Calculated properties

| compound | symmetry | case | theory | remark | E_surf [J/m^2] |
|---|---|---|---|---|---|
| (100)-oriented Cu2CdSnTe3S surface | Cm | - | r2SCAN+rVV10 | may be polar | 0.50 |
| Ho3AlS6 | Cmc21 | (131) surface | r2SCAN+rVV10 | - | 0.88 |